DFT results

Crystal, Symmetry, Case, Functional, Calculated largest gap near E_F [eV], Calculated E_gap (HOMO-LUMO) [eV]
TlCdZrF7, "Cmcm, No. 63", "Zn_{Cd} defect, 1 in 4", DFT-HSE06, 6.385, 6.385